Simulation summary

Within r2SCAN, In_i migration in cuprite Cu2O (path: the lowest for long-range travel, charge +1) (remark: a rival form or path lies close; not checked against measurements) is found to have a migration volume ΔV_m = ∂E_m/∂P of -9.4 Å³, a rate of change of the diffusion barrier with equibiaxial tensile strain in the (001) plane, lowest value over orientations of -53 meV/%, a rate of change of the diffusion barrier with equibiaxial tensile strain in the (001) plane, highest value over orientations of 60 meV/%, a lower limit over orientations of the slope of hopping barrier versus tensile strain, uniaxial loading along [110] of -65 meV/% and an upper limit over orientations of the slope of hopping barrier versus tensile strain, uniaxial loading along [110] of 43 meV/%.

Within r2SCAN, Zn migration by the interstitial mechanism in HfZrO4 in Pc (an ordered alloy, path: the lowest for long-range travel along one line, charge +2) (remark: a rival form or path lies close; not checked against measurements) is found to have a migration volume ΔV_m = ∂E_m/∂P of 1.2 Å³, a strain derivative of the migration barrier for biaxial strain in the (001) plane (tensile positive) of -39 meV/% and a dE_m/dε (uniaxial stress ∥ [100], tensile ε > 0) of -39 meV/%.

Within HSE06, Ge_i migration in CuAu-type In0.5Ga0.5As (an ordered alloy, path: the lowest for long-range travel within one plane, charge +2) (remark: a rival form or path lies close; not checked against measurements) is found to have a migration volume ΔV_m = ∂E_m/∂P of 3.0 Å³, a strain derivative of the migration barrier for biaxial strain in the (001) plane (tensile positive) of -47 meV/%, a min. dE_m/dε over orientations (uniaxial stress ∥ [100], tetragonal cell, tensile ε > 0) of -87 meV/% and a maximum strain derivative of the migration barrier over orientations, for tensile strain under uniaxial stress along [100] of the tetragonal cell of 40 meV/%.

Na_i migration in Si-I (path: the lowest for long-range travel, charge +1) was studied in PBEsol (remark: the same calculation in r2SCAN missed its lab check), where its migration volume ΔV_m = ∂E_m/∂P equals 3.2 Å³, its strain derivative of the migration barrier for biaxial strain in the (001) plane (tensile positive) equals -23 meV/%, its lower limit over orientations of the slope of hopping barrier versus tensile strain, uniaxial loading along [110] equals -47 meV/% and its upper limit over orientations of the slope of hopping barrier versus tensile strain, uniaxial loading along [110] equals 26 meV/%.

Within PBEsol, B migration by the interstitial mechanism in zinc-blende AlAs in F-43m (path: the lowest for long-range travel, charge +1) (remark: a rival form or path lies close; not checked against measurements) is found to have a migration volume ΔV_m = ∂E_m/∂P of -6.6 Å³, a rate of change of the diffusion barrier with equibiaxial tensile strain in the (001) plane, lowest value over orientations of 26 meV/%, a rate of change of the diffusion barrier with equibiaxial tensile strain in the (001) plane, highest value over orientations of 31 meV/%, a lower limit over orientations of the slope of hopping barrier versus tensile strain, uniaxial loading along [110] of 3 meV/% and an upper limit over orientations of the slope of hopping barrier versus tensile strain, uniaxial loading along [110] of 22 meV/%.

Within PBEsol, O migration by the interstitial mechanism in hcp Ru in P63/mmc (path: the lowest for long-range travel along one line) (remark: this method missed its lab check) is found to have a migration volume ΔV_m = ∂E_m/∂P of 0.2 Å³, a strain derivative of the migration barrier for biaxial strain in the (001) plane (tensile positive) of -309 meV/% and a dE_m/dε (uniaxial stress ∥ [100], tensile ε > 0) of -114 meV/%.

Within PBEsol, C_i migration in wurtzite BeO in P63mc (path: the lowest for long-range travel, charge -2) (remark: a rival form or path lies close; not checked against measurements) is found to have a migration volume ΔV_m = ∂E_m/∂P of 0.9 Å³, a strain derivative of the migration barrier for biaxial strain in the (001) plane (tensile positive) of 27 meV/%, a lower limit over orientations of the slope of hopping barrier versus tensile strain, uniaxial loading along [100] of -66 meV/% and an upper limit over orientations of the slope of hopping barrier versus tensile strain, uniaxial loading along [100] of 124 meV/%.

Migration of the Si_Zn–Va_Zn pair in wurtzite ZnO (path: the lowest for long-range travel within one plane, charge 0) was studied in HSE06 (remark: a rival form or path lies close; not checked against measurements), where its migration volume ΔV_m = ∂E_m/∂P equals -3.1 Å³, its strain derivative of the migration barrier for biaxial strain in the (001) plane (tensile positive) equals 7 meV/%, its lower limit over orientations of the slope of hopping barrier versus tensile strain, uniaxial loading along [100] equals -9 meV/% and its upper limit over orientations of the slope of hopping barrier versus tensile strain, uniaxial loading along [100] equals 21 meV/%.

N_i migration in beta-SiC (path: the lowest for long-range travel, charge 0) was studied in PBEsol (remark: a rival form or path lies close; not checked against measurements), where its migration volume ΔV_m = ∂E_m/∂P equals -3.3 Å³, its rate of change of the diffusion barrier with equibiaxial tensile strain in the (001) plane, lowest value over orientations equals -66 meV/%, its rate of change of the diffusion barrier with equibiaxial tensile strain in the (001) plane, highest value over orientations equals 307 meV/%, its lower limit over orientations of the slope of hopping barrier versus tensile strain, uniaxial loading along [110] equals -43 meV/% and its upper limit over orientations of the slope of hopping barrier versus tensile strain, uniaxial loading along [110] equals 237 meV/%.

Within r2SCAN, Na migration by the interstitial mechanism in C in Fd-3m (path: the lowest for long-range travel, charge +1) (remark: this method missed its lab check) is found to have a migration volume ΔV_m = ∂E_m/∂P of 1.0 Å³, a strain derivative of the migration barrier for biaxial strain in the (001) plane (tensile positive) of -51 meV/%, a lower limit over orientations of the slope of hopping barrier versus tensile strain, uniaxial loading along [110] of -184 meV/% and an upper limit over orientations of the slope of hopping barrier versus tensile strain, uniaxial loading along [110] of 133 meV/%.

Within PBEsol, migration of the In_Mo–Va_Mo pair in bcc Mo (path: the lowest for long-range travel) (remark: this method missed its lab check) is found to have a migration volume ΔV_m = ∂E_m/∂P of 0.1 Å³, a rate of change of the diffusion barrier with equibiaxial tensile strain in the (110) plane, lowest value over orientations of -58 meV/%, a rate of change of the diffusion barrier with equibiaxial tensile strain in the (110) plane, highest value over orientations of 69 meV/%, a lower limit over orientations of the slope of hopping barrier versus tensile strain, uniaxial loading along [100] of -6 meV/% and an upper limit over orientations of the slope of hopping barrier versus tensile strain, uniaxial loading along [100] of 9 meV/%.

Within r2SCAN, Cu_i migration in rhombohedral perovskite LaAlO3 (path: the lowest for long-range travel, charge +2) (remark: rough, as the host's stress is far from linear; depends on the cell's size; not checked against measurements) is found to have a migration volume ΔV_m = ∂E_m/∂P of 4.7 Å³.